Computed values

Compound  Symmetry  System  Method  Remark  Surface energy [J/m²]
Mn₂MgBaO₆  P3̄1m  (0001) facet  DFT-r2SCAN  may be polar  1.78